Simulation summary

PBE+D3(BJ) gives a 2D form of monoclinic HfSnS2Se2 [P2/m, no. 10] (1L) a mean distance to the closest neighbouring atom of 2.608 Å, a z_max − z_min of the atomic positions of 3.285 Å, an a-axis lattice constant of 3.683 Å and a unit-cell parameter b of 6.473 Å.
GGA-PBEsol predicts that the (100) face of tetragonal TiNbO4 (titanium niobium oxide) [I-4m2, no. 119] (film 5.9 angstroms in thickness) has a mean distance to the closest neighbouring atom of 1.898 Å, a film thickness (nucleus to nucleus) of 4.521 Å and a separation of the closest pair of atoms of 1.795 Å.
rev-vdW-DF2 predicts that a sheet of Cr2O5 [Pmmn] (2 layers) (remark: doubtful) has a mean distance to the closest neighbouring atom of 1.682 Å, a z_max − z_min of the atomic positions of 9.012 Å and a mean interlayer distance of 4.687 Å.
rev-vdW-DF2 predicts that a 2D form of rhombohedral FeGaCl6 (iron gallium chloride) [R3, no. 146] (2-layer slab) (remark: doubtful: the run may have ended in a false, metastable or unconverged electronic or spin state) has a mean distance to the closest neighbouring atom of 2.279 Å, a z_max − z_min of the atomic positions of 8.343 Å and a mean interlayer distance of 5.708 Å.
GGA-PBE predicts that a sheet of Ge3H (with F for the outermost H) has a mean distance to the closest neighbouring atom of 2.125 Å, a z_max − z_min of the atomic positions of 10.90 Å and a substituent–host nearest-neighbor distance in the film of 1.771 Å.
GGA-PBE gives the (110) face of chalcopyrite CuAlS2 [I-42d, no. 122] (film 9.4 angstroms in thickness) a mean distance to the closest neighbouring atom of 2.251 Å, a film thickness (nucleus to nucleus) of 8.332 Å and a separation of the closest pair of atoms of 2.175 Å.
GGA-PBE gives the (100) surface of Ti2SiSn [Pmn21] (5.7 Å film) a mean distance to the closest neighbouring atom of 2.651 Å, a film thickness (nucleus to nucleus) of 4.503 Å and a separation of the closest pair of atoms of 2.596 Å.
GGA-PBE predicts that the (11-20) face of ilmenite-type ZnGeO3 [R-3, no. 148] (film 7.6 angstroms in thickness) has a mean distance to the closest neighbouring atom of 1.883 Å, a film thickness (nucleus to nucleus) of 7.169 Å and a separation of the closest pair of atoms of 1.774 Å.
PBE+D3(BJ) predicts that a 2D form of rhombohedral Sb2SeTe2 [R3m, no. 160] (3-layer slab) has a mean distance to the closest neighbouring atom of 2.962 Å, a z_max − z_min of the atomic positions of 26.80 Å and a mean interlayer distance of 9.779 Å.
r²SCAN gives the (100) face of monoclinic MoAs2 (molybdenum arsenide) [C2/m, no. 12] (film 3.9 angstroms in thickness) a mean distance to the closest neighbouring atom of 2.537 Å, a film thickness (nucleus to nucleus) of 2.137 Å and a separation of the closest pair of atoms of 2.532 Å.
LDA predicts that the (11-20) face of WC-type NbN (film 5.8 angstroms in thickness) has a mean distance to the closest neighbouring atom of 2.092 Å, a film thickness (nucleus to nucleus) of 4.182 Å and a separation of the closest pair of atoms of 2.033 Å.
GGA-PBEsol predicts that the (100) face of tetragonal YMnAl intermetallic [P4/nmm, no. 129] (film 6.3 angstroms in thickness) has a mean distance to the closest neighbouring atom of 2.566 Å, a film thickness (nucleus to nucleus) of 4.335 Å and a separation of the closest pair of atoms of 2.382 Å.
GGA-PBEsol predicts that the (111) face of cubic Ag2O (film 5.4 angstroms in thickness) has a mean distance to the closest neighbouring atom of 2.045 Å, a film thickness (nucleus to nucleus) of 4.172 Å and a separation of the closest pair of atoms of 2.017 Å.
GGA-PBEsol predicts that the (010) face of monoclinic ordered Cd0.25Hg0.25Zn0.5S [Cm, no. 8] (film 3.9 angstroms in thickness) has a mean distance to the closest neighbouring atom of 2.296 Å, a film thickness (nucleus to nucleus) of 2.617 Å and a separation of the closest pair of atoms of 2.238 Å.
PBE+D3(BJ) gives a 2D form of monoclinic VSnS2Se2 [Pm, no. 6] (1L) a mean distance to the closest neighbouring atom of 2.452 Å, a z_max − z_min of the atomic positions of 2.992 Å, an a-axis lattice constant of 3.458 Å and a unit-cell parameter b of 6.475 Å.
GGA-PBE predicts that the (11-20) face of hexagonal TiIn intermetallic [P-6m2, no. 187] (film 9.3 angstroms in thickness) has a mean distance to the closest neighbouring atom of 2.810 Å, a film thickness (nucleus to nucleus) of 7.797 Å and a separation of the closest pair of atoms of 2.688 Å.